Calculations on gaseous BFBr2 (name: dibromofluoroborane) with ωB97M-V without VV10//ωB97X-D3(BJ) yield a net dipole moment of 0.34 D and an orientationally averaged static electronic polarizability of 8.41 Å3.
With r²SCAN, we obtain for cleavage on the (0001) plane of Si3N4 [P63/m, No. 176] (structure type: β-Si3N4, interlayer distance at cut: 1.45 Å, termination: Si + N on each side) a rigid decohesion energy at an opening of 0.15 Å of 0.319 J/m², a rigid decohesion energy at an opening of 0.3 Å of 1.049 J/m², a rigid decohesion energy at an opening of 0.45 Å of 1.950 J/m², a rigid decohesion energy at an opening of 0.6 Å of 2.878 J/m², a rigid decohesion energy at an opening of 0.8 Å of 4.019 J/m² and a rigid decohesion energy at an opening of 1.05 Å of 5.186 J/m².
With one-shot HSE06 on r2SCAN+rVV10 orbitals and geometries, we obtain for a free-standing Hf0.5Zr0.5O2 slab (parent phase: polar orthorhombic Pca21, orientation: (011), cation layers: 8) (polar axis c, Hf and Zr in alternate planes, in-plane lattice relaxed, with areas as cut, with 1 × (OH⁻ added on the positive face and H⁺ added on the negative face) per 37 Å² cell) (remark: this method missed its lab check; sensitive to the arrangement of H; the k-mesh can miss a band edge) an IE from the bulk valence band edge (P⁺ face) of 8.06 eV and an ionization energy (IE) from the bulk VBM at the face with negative polarization charge of 7.06 eV.
With r2SCAN+rVV10, we obtain for single Mo atom on freestanding pristine monolayer 1T-TiS2 (initial adsorption site, periodic layer of 48 atoms per supercell) a work function on the side with the atom of 5.39 eV.
With optB88-vdW//rev-vdW-DF2, we obtain for H(ads) on Rh(111) predosed with H to 7.6 atoms per nm² (slab cell with a surface area of 1.57 nm²) (remark: the same calculation in rev-vdW-DF2 missed its lab check on clean surfaces) a reaction energy of formation from gaseous H2 of -0.43 eV.
Calculations on the gas-phase dissociation BFCl2⁻ → BFCl⁻ + Cl with ωB97M-V//ωB97X-D3(BJ) (remark: not checked against measurements) yield an energy change on dissociation at 0 K of 3.87 eV.
With rev-vdW-DF2, we obtain for Al4Mo [Cm, No. 8] a shortest Al-Al interatomic distance of 2.634 Å, a minimum Al-Mo distance of 2.538 Å and a shortest Mo-Mo interatomic distance of 3.362 Å.
With one-shot HSE06 on r2SCAN+rVV10 orbitals and geometries, we obtain for a free-standing (11-20) film of 6 cation layers cut from α (corundum, R-3c) Ga2O3 (indexed on a 5.0 × 5.0 × 13.4 Å cell, with 2 H2O taken up on each face per 39 Å² cell) (remark: the same calculation in r2SCAN+rVV10 missed its lab check) a γ_surf (mean of both faces, relative to the crystal and free H2O at 0 K) of 0.28 J/m² and an integral adsorption energy per H2O, starting from the uncovered film (negative for exothermic uptake) of -1.381 eV.
Calculations on ClF3 adsorbed on OH-terminated amorphous Al2O3 (7.2 OH nm⁻²) (coverage 0.90 per nm², reacted: split into OFCl (with O from the surface, unbound) and 2 × F (on Al), 2 Cl-F bonds opened) with rev-vdW-DF2//r2SCAN+rVV10 (remark: not checked against measurements; one small patch, and a learned potential made the glass; the surface is metastable, as it has a lower form; other products may be lower) yield an E_ads for reactive adsorption from the gas phase (negative if exothermic) of -2.33 eV.
With r2SCAN+rVV10//rev-vdW-DF2, we obtain for the reaction Ru(EtCp)(dmpd)(g) + 14 (CH3)2NNH2(g) → Ru(s) + 14 CH3NCH2(g) + 14 HCN(g) + 24 H2(g) (dmpd: 2,4-dimethylpentadienyl) (remark: this method missed its lab check, putting depositions too far uphill) a reaction energy (electronic) of 30.76 eV, a Δ_rG at 200 °C, p_i = 1 bar for every gas of -1.91 eV, a Δ_rG at 300 °C, p_i = 1 bar for every gas of -7.27 eV and a Δ_rG at 400 °C, p_i = 1 bar for every gas of -12.70 eV.
With HSE06 (partly with r2SCAN force constants) + T-matrix and Boltzmann transport, we obtain for a Ba atom occupying a Ga lattice site (Ba_Ga) in zinc-blende GaAs [F-43m, No. 216] (1E20 defects/cm3 of charge -1, Ba relaxes away from the ideal site, phonon scattering by carriers not included) (remark: the same calculation in r2SCAN missed its lab check on dopants that give free carriers; from a small supercell, whose images affect the defect strongly; rough, as an atom is too loosely held to be harmonic) an average mass-only phonon-defect scattering rate at 0.5 THz of 0.010 ns⁻¹, an average mass-only phonon-defect scattering rate at 1 THz of 0.24 ns⁻¹, an average mass-only phonon-defect scattering rate at 1.5 THz of 2.8 ns⁻¹, an average mass-only phonon-defect scattering rate at 2 THz of 29 ns⁻¹, an average mass-only phonon-defect scattering rate at 3 THz of 15 ns⁻¹ and an average mass-only phonon-defect scattering rate at 4 THz of 3.4 ns⁻¹.
Calculations on 4H-SiC (P63mc) with a substitutional Bi concentration of 1.3×10²¹/cm³ (2.78% of Si lattice sites) (periodic array of neutral dopants, site beside 4 C (quasi-cubic), at the undoped r2SCAN lattice, site symmetry 3m) with r²SCAN (remark: not checked against measurements; another form is close in energy, and other methods may prefer it) yield a relative c-axis expansion expected on cell optimization of 0.707 %, an in-plane lattice strain (⊥ c) on relaxing the cell of 0.633 %, a dopant-induced linear strain normalized to dopant density of 4.89 Å3 and a computed ΔE_g from dopant-induced strain only of -0.003 eV.
With rev-vdW-DF2, we obtain for solid Zr2(C6H18N4Si)2(NMe2)4 (C6H18N4Si has SMILES CN(C)[Si]([N-2])(N(C)C)N(C)C) (crystalline molecular solid, C2/c symmetry, primitive-cell Z = 2) a density of 1.394 g/cm^3, a lattice parameter (unique axis) of 12.743 Å and a lowest optical phonon frequency at Γ of 22 cm⁻¹.
With HSE06, we obtain for Al,F-codoped polar orthorhombic ZrO2 (Pca2₁) with Al on 3.12% of cation sites and F on 1.56% of anion sites (mechanically free, single Zr31AlO63F SQS, monodomain, long axis as 1, polarization as 3, sign of P taken from the fluorite reference) (remark: not checked against measurements) an elastic modulus C44 of 86 GPa, an elastic modulus C55 of 74 GPa and an elastic modulus C66 of 112 GPa.
With rev-vdW-DF2, we obtain for the bond scission of adsorbed CH3C(O)O that gives CH2C(O)O* and H* on iridium (111) a length of the breaking C-H bond in the transition state of 1.44 Å, a magnitude of the imaginary frequency at the transition state in the rigid-slab approximation of 746 cm⁻¹, a net Bader charge of the adsorbate at the transition state of -0.55 e and a ΔZPE‡ (forward) of -0.17 eV.
Calculations on the gas-phase abstraction pathway from RhCl(PF3)2 + CH3 to Rh(PF3)2 + CH3Cl with ωB97X-D3(BJ) yield an entropy of activation at 298 K and 1 bar (doublet pathway, from separated reactants) of -134.1 J/(mol K) and a zero-point energy of the doublet transition state relative to the separated reactants of 12.2 kJ mol⁻¹.
With LDA, we obtain for r-TiO2 (rutile phase) (epitaxial (101) film with 25% of the strain needed to match WO2, P21/c symmetry) (remark: not checked against measurements; its symmetry isn't settled) a strain energy referenced to the fully relaxed, stress-free cell of 11.2 meV per formula unit, a ⟨σ_∥⟩ (tension positive) of 4.6 GPa, an in-plane misfit strain from the basal lattice constant (tensile positive) of 1.69 % and an in-plane misfit strain from the c lattice constant (tensile positive) of -1.41 %.
Calculations on the gas-phase dissociative ionization e⁻ + POI → PI⁺ + O + 2 e⁻ with CCSD(T)//ωB97X-D3(BJ) (remark: not checked against measurements) yield a thermodynamic threshold energy at 0 K of 14.81 eV.
Calculations on [Ge(OH)3(H2O)2]⁺(aq) (trigonal bipyramidal, spin multiplicity 1) with ωB97M-V/SMD//B3LYP-D4 with 12 explicit outer waters yield a mean total intrinsic atomic orbital (IAO) charge of the outer-shell waters of 0.42 e.
With RPBE//r2SCAN+rVV10, we obtain for the reaction S(g) → S(surface) on initially bare Ni(111), after adsorbing 4.8 S per nm² (0.62 nm² cell) (remark: r2SCAN+rVV10 missed its lab check; its electronic state is in doubt) a mean energy change of the reaction on going from zero to this coverage of -4.55 eV.
Calculations on a single Ru adatom on bare Ti-terminated TiN(111) with transition-state theory on r2SCAN+rVV10 with rev-vdW-DF2's prefactor (remark: this method missed its lab check on barriers; the program warned about an electronic state; the slab's magnetism may be an artefact) yield an adatom hop rate per path along the easy diffusion direction at 25 °C of 1.3e+07 s⁻¹, an adatom hop rate per path along the easy diffusion direction at 100 °C of 1.4e+08 s⁻¹, an adatom hop rate per path along the easy diffusion direction at 250 °C of 2.1e+09 s⁻¹ and an adatom hop rate per path along the easy diffusion direction at 400 °C of 9.7e+09 s⁻¹.
With LAK ΔSCF on r2SCAN geometries, we obtain for an O atom (neighbours Ga at 1.88 Å (which has 5 O), Ga at 1.91 Å (5 O), In at 2.02 Å (5 O); 2.51 Å from the defect) at an O vacancy holding one H (charge -1; as H on metal; the missing O was bonded to 2 In and 2 Ga; nearest metals Ga at 1.9 Å, Ga at 2.4 Å, In at 2.5 Å, In at 2.6 Å and In at 2.7 Å) in amorphous indium-gallium oxide (1:2 In:Ga) (remark: not checked against measurements; a learned potential made the glass; metals trap two of the electrons, and in HSE06 such forms are almost never as stable as charge +1; without the cell's charged background, about 0.2 eV higher per unit of positive charge) an O 1s core-level binding energy shift relative to the O average in the defect-free film of -0.27 eV.
Calculations on the jump of one host Ni atom into a neighboring Ni vacancy in Ni2Si [Pnma, No. 62] (jump distance 2.54 Å, (Δx, Δy, Δz) = (-0.5, 0, -0.09) fractional, symmetry-equivalent Ni 4c start and end sites, d_NN(Ni-Si) = 2.32 Å) with r2SCAN + a wind-force scattering model (remark: this method missed its lab check; its sign is often wrong in transition metals) yield a wind effective valence times resistivity, K, with the current parallel to the atomic jump (negative sign for a wind force along the electron flow) of -164 micro-ohm cm.
Calculations on a C self-interstitial (C_i) in 4H-SiC (4H polytype, charge +1, spin 1/2, about C1 symmetry, nucleus: C with 4 Si at 1.84 to 1.89 Å, 2.79 Å from the atom with the most spin) with r2SCAN on HSE06 geometries (remark: in a test radical the isotropic part was over 25% off the all-electron value) yield an A_iso(¹³C) of 23.5 MHz and a dipolar part of the ¹³C hyperfine interaction, (A∥ − A_iso)/2 of 3.80 MHz.
With r2SCAN+rVV10, we obtain for a single Cu adatom at a B step (with a triangular microfacet), with Sn in every second site of its edge, of Cu(111) (remark: this method missed its lab check on metal adatoms; the adatom is metastable, as it's lower once it enters or rearranges the surface; the added element's arrangement is assumed) an adatom adsorption energy at the lower step edge, referenced to the isolated atom (negative if bound) of -3.731 eV.
With RPBE//rev-vdW-DF2, we obtain for c-CH(SiI)CHCHCHCH adsorbed on TiSi(210) with Si termination (cell axes b < c < a) (remark: the same calculation in rev-vdW-DF2 missed its lab check) a formation energy referenced to gas-phase HI, SiH4, CH4 and H2 of 5.66 eV.
Calculations on a Cu atom occupying an In lattice site (Cu_In) in bixbyite In2O3 (S = 1/2 center of charge -1 and roughly C2 symmetry, on the In site coordinated by 6 O at 2.19 Å on average) with HSE06 yield a total copper spin population of 0.76 electrons, a total indium spin population of 0.00 electrons and a total oxygen spin population of 0.24 electrons.
Calculations on an inhibitor layer of N,N-dimethylaniline (bound by PhNMe2 → C8H10N* + ½ H2) on bare W(110) slab (in-plane cell area 1.48 nm²) with RPBE//r2SCAN+rVV10 (remark: r2SCAN+rVV10 missed its lab check on layers' densities and losses; its electronic state is in doubt) yield a reaction energy per molecule for raising the grafting density from 2 to 2.7 nm⁻² of 2.77 eV.
With PBE0-D3(BJ), we obtain for the gas-phase reaction MoO2(OH)2 → MoO2(OH) + OH a Mo-O bond distance to the departing ligand in the reactant complex of 1.874 Å, a total Wiberg-Mayer bond order to the leaving ligand of 0.86, a relaxed force constant of the breaking bond of 406 N/m, a q_Bader(LG), reactant (LG = leaving group) of -0.53 e and a vertical bond dissociation energy, electronic energy only of 469 kJ mol⁻¹.
Calculations on a Ga atom (bonded to 4 O; 3.23 Å from the defect) at an O vacancy holding one H (charge -1; as H on metal; the missing O was bonded to 2 Ga and 1 Zn; nearest metals Ga at 1.2 Å, Ga at 1.8 Å, Zn at 2.5 Å, Ga at 3.3 Å and Ga at 3.3 Å) in amorphous gallium-zinc oxide (5:1 Ga:Zn) with r²SCAN (remark: not checked against measurements; a learned potential made the glass; metals trap two of the electrons, and in HSE06 such forms are almost never as stable as charge +1; without the cell's charged background, about 0.2 eV higher per unit of positive charge; with the core hole its sign may differ) yield an initial-state contribution to the Ga 1s binding energy shift from the average over Ga atoms in the defect-free film of 0.06 eV and an initial-state chemical shift of the Ga 1s XPS binding energy from the same atom's defect-free value of 0.04 eV.
Calculations on an N atom (bonded to 2 C, and to Si of the surface) of intact adsorbed pyridine on pristine NiSi(010) in the Pnma setting with b as the smallest lattice parameter (coverage = 0.89/nm2) with RPBE ΔSCF on r2SCAN+rVV10 geometries (remark: its lab check passed, but had no case like this; the thin slab distorts; the surface is metastable, as it has a lower form) yield a BE(N 1s) relative to the Fermi edge with single-line experimental calibration of 398.84 eV.
Calculations on an O atom (bonded to 3 In and 1 Zn; 3.87 Å from the defect) at interstitial H (charge -1; as a hydroxyl; nearest metals Zn at 2.4 Å, Zn at 2.4 Å, Zn at 2.5 Å, In at 2.7 Å and In at 3.0 Å) in amorphous indium-zinc oxide (1:1 In:Zn) with r²SCAN (remark: not checked against measurements; a learned potential made the glass; it may ionize in a larger cell; metals trap two of the electrons, and in HSE06 such forms are almost never as stable as charge +1; without the cell's charged background, about 0.2 eV higher per unit of positive charge; with the core hole its sign may differ) yield an initial-state contribution to the O 1s binding energy shift from the average over O atoms in the defect-free film of -0.19 eV and an initial-state chemical shift of the O 1s XPS binding energy from the same atom's defect-free value of -0.14 eV.